First-principles data

compound; symmetry; functional; result; lab value
SrRu2P2; I4/mmm, #139; r2SCAN; "direction-averaged coefficient of linear thermal expansion (CLTE) at room temperature 9.5 10⁻⁶/K; fully quasi-harmonic thermal expansion coefficient at room temperature 9.9 10⁻⁶/K; electronic component αe of the coefficient of thermal expansion 0.1 10⁻⁶/K; average Gruneisen parameter at room temperature 1.16; thermal pressure slope αV·KT at room temperature 2.3 MPa/K; zero-point volume expansion 0.39 % of volume"; -
Sn4P3; R-3m; r2SCAN; "direction-averaged coefficient of linear thermal expansion (CLTE) at room temperature 18.0 10⁻⁶/K; fully quasi-harmonic thermal expansion coefficient at room temperature 21.0 10⁻⁶/K; average Gruneisen parameter at room temperature 1.66; thermal pressure slope αV·KT at room temperature 2.8 MPa/K; zero-point volume expansion 0.48 % of volume; mean atomic volume Vat (T = 300 K) 23.73 Å3/atom"; -
rock-salt manganese mononitride; -; r2SCAN; "direction-averaged coefficient of linear thermal expansion (CLTE) at room temperature 9.7 10⁻⁶/K; average linear CTE (300–1000 K) 11.4 10⁻⁶/K; fully quasi-harmonic thermal expansion coefficient at room temperature 10.2 10⁻⁶/K; average Gruneisen parameter at room temperature 1.56; thermal pressure slope αV·KT at room temperature 5.7 MPa/K; zero-point volume expansion 0.87 % of volume"; -
ZrCuSi; Pnma; r2SCAN; "direction-averaged coefficient of linear thermal expansion (CLTE) at room temperature 9.4 10⁻⁶/K; average linear CTE (300–1000 K) 10.2 10⁻⁶/K; fully quasi-harmonic thermal expansion coefficient at room temperature 9.9 10⁻⁶/K; electronic component αe of the coefficient of thermal expansion 0.1 10⁻⁶/K; average Gruneisen parameter at room temperature 1.76; thermal pressure slope αV·KT at room temperature 4.3 MPa/K"; -
zinc-blende cadmium monosulfide; -; r2SCAN; "direction-averaged coefficient of linear thermal expansion (CLTE) at room temperature 4.0 10⁻⁶/K; average linear CTE (300–1000 K) 4.7 10⁻⁶/K; fully quasi-harmonic thermal expansion coefficient at room temperature 4.2 10⁻⁶/K; average Gruneisen parameter at room temperature 0.48; thermal pressure slope αV·KT at room temperature 0.72 MPa/K; zero-point volume expansion 0.42 % of volume"; "CdS (P63mc): Grüneisen parameter = 0.61 (298 K); CdS (phase not stated): linear thermal expansion coefficient = 4.2 10⁻⁶/K (polycrystal, 300 K, pressed)"
famatinite Cu3SbS4; I-42m, #121; r2SCAN; "direction-averaged coefficient of linear thermal expansion (CLTE) at room temperature 11.7 10⁻⁶/K; average linear CTE (300–1000 K) 13.0 10⁻⁶/K; fully quasi-harmonic thermal expansion coefficient at room temperature 12.5 10⁻⁶/K; electronic component αe of the coefficient of thermal expansion 0.3 10⁻⁶/K; average Gruneisen parameter at room temperature 1.32; thermal pressure slope αV·KT at room temperature 2.6 MPa/K"; -
beta-tantalum oxide nitride; P21/c, #14; r2SCAN; "direction-averaged coefficient of linear thermal expansion (CLTE) at room temperature 4.3 10⁻⁶/K; average linear CTE (300–1000 K) 5.5 10⁻⁶/K; fully quasi-harmonic thermal expansion coefficient at room temperature 4.4 10⁻⁶/K; average Gruneisen parameter at room temperature 1.35; thermal pressure slope αV·KT at room temperature 3.7 MPa/K; zero-point volume expansion 0.56 % of volume"; -
tetragonal YC2; I4/mmm; r2SCAN; "direction-averaged coefficient of linear thermal expansion (CLTE) at room temperature 10.1 10⁻⁶/K; average linear CTE (300–1000 K) 11.4 10⁻⁶/K; fully quasi-harmonic thermal expansion coefficient at room temperature 10.7 10⁻⁶/K; electronic component αe of the coefficient of thermal expansion 0.1 10⁻⁶/K; average Gruneisen parameter at room temperature 1.51; thermal pressure slope αV·KT at room temperature 3.4 MPa/K"; linear thermal expansion coefficient = 7 10⁻⁶/K (293 to 1273 K)